Calculated properties

Crystal, Space group, Functional, Result
Ba2Co5Ge4, "C2/m, No. 12", r2SCAN, elastic shear modulus 37.7 GPa; Young's modulus 94.6 GPa; Poisson ratio 0.26; volumetric mass density 6.68 g/cm^3; bulk modulus under hydrostatic loading 64.2 GPa; universal anisotropy index A^U 1.1
langasite-type La3Zn3Ge2SbO14, -, r2SCAN, electron occupation of the 5d subshell per lanthanum atom 1.1; band center ε_5d − E_VBM of occupied La states -2.68 eV; electron occupation of the 4f subshell per lanthanum atom 0.2; band center ε_4f − E_VBM of occupied La states -1.83 eV; electron occupation of the 3d subshell per zinc atom 9.9; band center ε_3d − E_VBM of occupied Zn states -3.86 eV
Nd5Ru19P12, P-62m, r2SCAN, E_f -0.9 eV per atom
YZnCl5, "C2/c, No. 15", HSE06, calculated lowest direct bandgap 5.68 eV; bandgap calculated with spin–orbit coupling (SOC) 5.65 eV
CsAcTiO4, P21/m, r2SCAN, average QTAIM atomic volume of Cs 38.5 Å3; average QTAIM atomic volume of Ac 23.2 Å3; average QTAIM atomic volume of Ti 8.4 Å3; average QTAIM atomic volume of O 18.9 Å3
Li3DySb2, "P-3m1, No. 164", r2SCAN, E_f -1.0 eV per atom
RbK2Sn2Br7, "Imm2, No. 44", r²SCAN with spin–orbit coupling, VB spin splitting 16 meV; magnitude of the conduction-band spin splitting 40 meV
LiNbO3-type FeScO3, -, GW (G₀W₀@r²SCAN), calculated band gap 3.2 eV